r2SCAN+rVV10 predicts that the reaction Ga(C2H5)3(g) → Ga(C2H5)2* + C2H5* (dissociative adsorption; Ga(C2H5)2 goes to the P atom and C2H5 to the Ga atom) at the two atoms of one dimer (bare Ga and bare P) on clean GaP(001) with the (2×4) mixed-dimer reconstruction (2.36 nm² cell) has a product-state bond length of the newly formed Ga–P bond of 2.30 Å and a product-state bond length of the newly formed C–Ga bond of 2.00 Å.